HCOOH* → HCOO* + H* on Ru(0001) precovered with 2.9 PF3/nm², 1.02 nm² cell
functional: rev-vdW-DF2
remark: this method missed its lab check on clean surfaces' barriers; any barrier to entering the layer is left out
E_TS relative to the gas-phase reactant: -0.60 eV

H elimination from AlH3(N(CH3)3)* on Mo(110) precovered by 8.0 Cl/nm², yielding AlH2(N(CH3)3)* + H*, 1.12 nm² cell
functional: RPBE//rev-vdW-DF2
remark: the barrier may be too high, as the path starts above the reactants' lowest state; the saddle has no imaginary mode on a rigid slab; the layer rearranges into a higher form than its reference, and a lower one may exist
E_TS relative to the gas-phase reactant: 0.11 eV
change in apparent activation energy relative to the clean surface, both measured from the gas phase: 2.62 eV

the reaction Ir(EtCp)(CO)2* → Ir(cyclo[C(CHCH3)CHCHCHCH])(CO)2* + H* on Ir(111) precovered with 1.9 (EtCp) per nm², 1.61 nm² cell
functional: optB88-vdW//rev-vdW-DF2
remark: the same calculation in rev-vdW-DF2 missed its lab check on clean surfaces' barriers
E_TS relative to the gas-phase reactant: -2.54 eV
change in apparent activation energy relative to the clean surface, both measured from the gas phase: 0.45 eV